Computed values

Sb2Te3 (Pnma); r²SCAN+rVV10; crystallographic density D_x: 6.18 g/cm^3; energy relative to competing phases: 29 meV atom⁻¹; atomization energy per atom: 2.72 eV per atom; vs measured: Sb2Te3 (R-3m): cohesive energy 2.53 eV per atom (heats of formation); Sb2Te3 (trigonal, R-3m): density 6.505 g/cm³
BiZn₂Mn₂AlTe₄ (R3m); r²SCAN+rVV10; crystallographic density D_x: 5.47 g/cm^3; energy relative to competing phases: 59 meV atom⁻¹; atomization energy per atom: 3.07 eV per atom
Lu₃Co₂Si₃ (Cmcm); r2SCAN meta-GGA; crystallographic density D_x: 8.92 g/cm^3; atomization energy per atom: 5.32 eV per atom; electronic DOS g(E_F): 0.341 per eV per atom
SiB₂O₅ (P3₁21); r²SCAN+rVV10; crystallographic density D_x: 2.49 g/cm^3; energy relative to competing phases: 33 meV atom⁻¹; atomization energy per atom: 6.68 eV per atom
Nb4SiC2 (Cmcm); r2SCAN meta-GGA; crystallographic density D_x: 7.37 g/cm^3; energy relative to competing phases: 53 meV atom⁻¹; atomization energy per atom: 7.18 eV per atom; electronic DOS g(E_F): 0.36 per eV per atom
Sc₂ZrSnO₆ (P1); r2SCAN meta-GGA; crystallographic density D_x: 5.21 g/cm^3; atomization energy per atom: 6.63 eV per atom
SrCuIn5 (P4bm); r2SCAN meta-GGA; crystallographic density D_x: 6.80 g/cm^3; energy relative to competing phases: 14 meV atom⁻¹; atomization energy per atom: 2.82 eV per atom; electronic DOS g(E_F): 0.26 per eV per atom
ThTe₂ (P3̄m1); r²SCAN+rVV10; crystallographic density D_x: 6.74 g/cm^3; energy relative to competing phases: 79 meV atom⁻¹; atomization energy per atom: 5.13 eV per atom
Zr₂CuSi (Pmmn); r2SCAN meta-GGA; crystallographic density D_x: 6.36 g/cm^3; energy relative to competing phases: 41 meV atom⁻¹; atomization energy per atom: 5.60 eV per atom; electronic DOS g(E_F): 0.63 per eV per atom
NiBBi (P-1); r²SCAN+rVV10; crystallographic density D_x: 8.74 g/cm^3; energy relative to competing phases: 61 meV atom⁻¹; atomization energy per atom: 4.70 eV per atom; electronic DOS g(E_F): 0.28 per eV per atom
Ru3Te5 (C2/c); r²SCAN+rVV10; crystallographic density D_x: 8.68 g/cm^3; energy relative to competing phases: 130 meV atom⁻¹; atomization energy per atom: 4.33 eV per atom
HgNiSe2 (P63/m); r²SCAN+rVV10; crystallographic density D_x: 6.91 g/cm^3; energy relative to competing phases: 227 meV atom⁻¹; atomization energy per atom: 2.86 eV per atom; electronic DOS g(E_F): 0.50 per eV per atom
Sc₂In₂N₃ (R3̄m); r2SCAN meta-GGA; crystallographic density D_x: 5.79 g/cm^3; energy relative to competing phases: 174 meV atom⁻¹; atomization energy per atom: 4.99 eV per atom; electronic DOS g(E_F): 0.11 per eV per atom
Ag₄WTe₄ (P1̄); r²SCAN+rVV10; crystallographic density D_x: 8.64 g/cm^3; energy relative to competing phases: 29 meV atom⁻¹; atomization energy per atom: 3.52 eV per atom; electronic DOS g(E_F): 0.15 per eV per atom
Cu2NiWO5 (P21/m); r²SCAN+U; crystallographic density D_x: 6.13 g/cm^3; energy relative to competing phases: 147 meV atom⁻¹
Cs₂Te (Fm3̄m); r²SCAN+rVV10; crystallographic density D_x: 3.76 g/cm^3; energy relative to competing phases: 20 meV atom⁻¹; atomization energy per atom: 2.59 eV per atom; vs measured: Cs2Te (Pnma): density 4.3 g/cm³ (pycnometric)